DFT results

VZrSi in P4/nmm, No. 129 by r²SCAN → E_surf for the lowest-energy termination of the most easily formed face 2.09 J/m², work function ϕ of the energetically favoured termination of the easiest-to-form crystal face 2.82 eV
YbNi5 in P6/mmm by r²SCAN → Wulff shape elongation 1.1, flatness of the Wulff construction 1, Wulff area ratio A_{hkl}/A_total for the dominant form 28 %, area-averaged γ of the equilibrium crystal shape (ECS) 2.049 J/m², nanoparticle formation energy (size 5 nm) 0.005 eV atom⁻¹, sphericity Ψ of the equilibrium particle shape 0.98
CdBa₂As₂ in Ibam, No. 72 by a fit to the RPA's screening (on r2SCAN's bands) → inverse screening length 1.17 Å⁻¹
MgLiSb in P6₃mc, No. 186 by HSE06 → theoretical minimum direct band gap 2.06 eV, theoretical band-gap energy (incl. SOC) 1.44 eV
AgHf₂N in Cmcm, No. 63 by r²SCAN → atomic volume 15.7 A^3/atom
ZnNi₁₂Cr₃ in P4/mmm, No. 123, (001) face by r²SCAN → surface energy 2.23 J/m²
Ge2TeSe in Pm by derived from HSE06, and from the study of doping limits (r2SCAN+rVV10, against HSE06's band edges) → separation of the n-type and p-type Fermi-level pinning energies 0.50 eV
LaCN₂F in Cmcm, No. 63, (110) face by r²SCAN → surface energy 0.71 J/m²
CaCs₄Cl₆ in R3̄c, No. 167 by r2SCAN+rVV10 → bulk elastic modulus 17 GPa
Hf₇NiSrO₁₆ in P1, No. 1 by r²SCAN → bulk elastic modulus 179 GPa
ordered MgTe₀.₇₅Se₀.₂₅ in P4̄m2, No. 115 by r2SCAN+rVV10 → Wulff shape elongation 1, flatness of the Wulff construction 1.02, Wulff area ratio A_{hkl}/A_total for the dominant form 67 %, area-averaged γ of the equilibrium crystal shape (ECS) 0.491 J/m², nanoparticle formation energy (size 5 nm) -0.994 eV atom⁻¹, sphericity Ψ of the equilibrium particle shape 0.91
Ir₇HfN₁₆ in P1, No. 1 by r²SCAN → bulk elastic modulus 335 GPa
GaIrNb₆ in Pm3̄, No. 200, (312) face by r²SCAN → E_vac − E_F 3.83 eV
In₃HgSr in I4mm, No. 107 by r2SCAN+rVV10 → theoretical VBM–CBM gap 0.00 eV
GaCd₂CuSe₄ in I4̄2m, No. 121, (102) face by r²SCAN → E_ad (intact CH₄, r2SCAN) -0.12 eV
Al₂ZnAg in R3m, No. 160 by r²SCAN → net magnetic moment μ 0.00 Bohr magnetons per atom